Calculated properties

crystal & symmetry & case & theory & calculated bandgap energy [eV] \\
\hline
ordered CdS$_{0.2}$Se$_{0.6}$Te$_{0.2}$ & #160 & uniaxial strain ∥ [11$\bar{2}$0]: +1.2% & PBE0+SOC & 1.13 \\
Au$_{2}$CdZr$_{3}$ & #123 & lattice parameters set to Zr$_{3}$Au$_{2}$In values & HSE03+SOC & 0.00 \\